* clean (0001) face of Al2O3 in the alpha phase, C atom (bonded to 2 H, C and S) of intact adsorbed EtSH, 0.73 nm⁻² coverage: HSE06 ΔSCF on r²SCAN+rVV10 geometries (remark: not checked against measurements) core-level C 1s binding-energy shift (relative to C bonded to 2 H, C and S in gaseous EtSH) -0.21 eV
* monoclinic HfZrO4 (HZO) (Pc, monoclinic), Pt_Hf, net magnetization 1 μB (q = -1), 0 μB (q = -2), metastable geometry for q = -2: r2SCAN (remark: such energies were too low in their lab check) vertical emission energy for radiative electron capture at charge state -1 0.73 eV, vertical photoionization energy for electron emission from charge state -2 3.39 eV
* the reaction C2H4* → 2 CH2* on Ru(10-11): harmonic transition-state theory on RPBE//rev-vdW-DF2 log10 of the forward rate constant in s⁻¹ at 200 °C 4.7, log10 of the forward rate constant in s⁻¹ at 300 °C 6.3, log10 of the forward rate constant in s⁻¹ at 400 °C 7.4, base-10 logarithm of the per-site reverse rate constant in s⁻¹ at 300 °C and unit coverages 2.8, log10 of the reaction probability per gas-surface collision at 300 °C -3.8
* β-gallium(III) oxide, V_Ga, Ga site surrounded by 4 O atoms averaging 1.84 Å away, m_tot(q = +1) = 2 μB, m_tot(q = 0) = 1 μB: DD-r²SCAN (remark: the same atoms are lower as another defect; one charge is never the lowest (negative U); the host also self-traps holes; such barriers missed their lab check, and real ones can be far lower) Eb (Marcus), hole capture, q = 0 0.21 eV
* a-In–Ga–Zn–O with cation ratio In:Ga:Zn = 1:1:2, O atom (bonded to 1 Ga and 3 Zn; 2.74 Å from the defect) at an O vacancy holding one H (charge +1; as H on metal; the missing O was bonded to 1 In and 2 Zn; nearest metals Zn at 1.8 Å, In at 2.0 Å, Zn at 2.8 Å, Zn at 2.9 Å and Zn at 3.0 Å): r2SCAN (remark: such values missed their lab check; a learned potential made the glass) C_Q(¹⁷O) 2.91 MHz, η (EFG) 0.40
* Si (silicon), Pd_Si, charge +1, spin 1/2, about C3v symmetry, nucleus: Si with 4 Si at 2.34 to 2.35 Å, 2.34 Å from the atom with the most spin, mean of 3 alike: PBEsol on HSE06 geometries (remark: the isotropic part lacks core polarization) isotropic hyperfine constant a(²⁹Si) 1.74 MHz, ²⁹Si dipolar hyperfine coupling T (A∥ = a_iso + 2T) -1.58 MHz
* gas-phase reaction SiHCl3 + N2H4 → SiCl3NHNH2 + H2: PBE0-D3(BJ)//ωB97X-D3(BJ) (remark: the same calculation in ωB97M-V missed its lab check on activation energies) activation enthalpy ΔH‡ at 298 K for the singlet pathway from isolated reactants 118.2 kJ mol⁻¹
* 4H-silicon carbide (P63mc, hexagonal), interstitial hydrogen (H_i) diffusion, path: the lowest for long-range travel within one plane, charge +1: HSE06 (remark: not checked against measurements) diffusion barrier 0.58 eV
* SiH(NMe2)3 adsorbed on bare NiAl(110), intact molecule, surface coverage 1.08 nm^-2: vdW-DF2 (remark: the same calculation in r2SCAN+rVV10 missed its lab check; at best metastable, as a reacted form is lower in r2SCAN+rVV10) adsorption energy E_ads (negative = exothermic) -0.51 eV
* amorphous SiO2 with 4.1 OH per nm², reaction O-H* + SiHMe(OEt)2 → O-SiHMe(OEt)* + EtOH (first ligand exchange), 1.45 nm² cell: transition-state theory on ωB97M-V//r²SCAN+rVV10 (remark: r2SCAN+rVV10 missed its lab check on barriers; one patch of a glass that a learned potential made) log10 of the rate coefficient in s⁻¹ for crossing the barrier out of the adsorbed state at 100 °C -3.9, log10 of the rate coefficient in s⁻¹ for crossing the barrier out of the adsorbed state at 200 °C -0.4, log10 of the rate coefficient in s⁻¹ for crossing the barrier out of the adsorbed state at 300 °C 1.9, log10 of the rate coefficient in s⁻¹ for crossing the barrier out of the adsorbed state at 400 °C 3.5
* formation of the SH⁺ fragment ion via e⁻ + Ge(SH) → Ge + SH⁺ + 2e⁻ in the gas phase: PBE0-D3(BJ)//ωB97X-D3(BJ) (remark: not checked against measurements; an atom's spin-orbit lowering may be too small) thermochemical threshold at 0 K 13.74 eV
* initially clean bixbyite In2O3(111) after adsorption of 0.6 HCl/nm², lateral cell area of 1.78 nm²: r²SCAN+rVV10 modification-induced vacuum level shift, measured against the potential deep inside the slab -0.03 eV
* gaseous Mo(O2CH)3⁻, quintet, anion of: tris(formato)molybdenum: ωB97X-D3(BJ) smallest molybdenum–oxygen internuclear separation (central atom to ligand) 2.105 angstrom, longest center-to-ligand Mo–O distance 3.054 angstrom, smallest angle subtended at molybdenum by two bonded oxygen atoms 47 degrees, max. bond angle O-Mo-O 164 degrees
* m-ZrO2(-111) hydroxylated with 4.5 bridging OH nm⁻², bis(ethylcyclopentadienyl)ruthenium adsorbed on a full inhibitor layer of butanethiol (bound by BuSH + OH* → C4H9S* + H2O; 3.0 per nm²), lateral cell area: 1.33 nm²: HSE06-D3(BJ)//r²SCAN+rVV10 (remark: not checked against measurements) molecular adsorption energy, E(surface + molecule) − E(surface) − E(molecule) -0.91 eV
* bulk solid LiF (Fm-3m), etch reaction LiF(s) + NMe3(g) → LiF(NMe3)(g): r²SCAN+rVV10 overall reaction energy per atom removed 2.13 eV
* gaseous SiCl(OSiH3)3: ωB97X-D3(BJ) electric dipole magnitude 0.12 D
* reaction AlH2(acac)* → AlH2* + acac* on Al-terminated RuAl(100), acac: acetylacetonate: rev-vdW-DF2 (remark: an earlier saddle may be higher) stretched Al-C bond length in the TS geometry (bond breaking) 2.96 angstrom, ν_imag of the transition state (magnitude, slab frozen) 90 cm⁻¹, net atomic Bader charges summed over the adsorbate in the transition state -1.92 e, change in forward activation energy on including zero-point energy -0.04 eV
* an O vacancy in amorphous In-Ga-Zn oxide (In:Ga:Zn = 1:2:1), 171-atom sample no. 7: r²SCAN + transition-state theory (remark: a learned potential made the glass; not checked against measurements) log D (base 10, D in cm²/s) for the +2 charge state at 100 °C -25.3, log D (base 10, D in cm²/s) for the +2 charge state at 200 °C -20.3, log D (base 10, D in cm²/s) for the +2 charge state at 300 °C -17.0, log D (base 10, D in cm²/s) for the +2 charge state at 400 °C -14.8
* pristine (010) facet of Pnma NiSi (smallest lattice constant b), S atom (bonded to 2 H, and to 2 Ni of the surface) of intact adsorbed H2S, 0.89 nm⁻² coverage: r²SCAN ΔSCF on r²SCAN+rVV10 geometries (remark: its lab check passed, but had no case like this; the thin slab distorts; the surface is metastable, as it has a lower form; at best metastable, as a reacted form is lower; a bond of the surface opens) binding energy Eb of the sulfur 2p3/2 level with respect to the Fermi energy after calibration to one experimental line 164.38 eV
* substitutional Bi on the W site in freestanding 2H-WSe2 monolayer: HSE06 (remark: r2SCAN+rVV10 and HSE06 give different structures; such sites, shapes and spins missed their lab check) nearest-neighbour Bi–Se distance in charge state -1 2.75 angstrom, Bader charge on Bi (q = -1) 1.14 e
* Ni2Al3 (P-3m1), Cl on Al's site, the 2d Al site: PBEsol + defect scattering theory (remark: not checked against measurements) Tr(Δρ0)/(3c) (c → 0) 25.5 μΩ cm per at.%
* H-covered Ge(111), reaction SiCl4(g) + H* → SiCl3* + HCl(g) (exchange with a surface group; the two bonds swap partners) at a surface Ge atom, 1.25 nm² cell: HSE06-D3(BJ)//r²SCAN+rVV10 (remark: not checked against measurements) activation energy from the adsorbed state 2.24 eV, saddle-point energy relative to the separated reactants 1.85 eV, reverse activation barrier measured from the adsorbed final state 2.01 eV, energetic span of the reaction path, desorption included (largest rise from any state to a later one) 2.24 eV
* indium-doped wurtzite GaN (8.33% of cation sites), film orientation (0001), +3% biaxial strain, Ga44In4N48 simulation cell, one quasi-random structure: r²SCAN+rVV10 (remark: not checked against measurements) static dielectric constant perpendicular to c at fixed strain 10.90, static relative permittivity εr along c at constant strain 11.30
* isolated Ni⁰–Nb⁰ atom pair, unrestricted formalism, lowest electronic state obtained: scalar-relativistic CCSD(T) (remark: unlike r2SCAN's) number of excess majority-spin electrons at a distance of 0.6 Å 3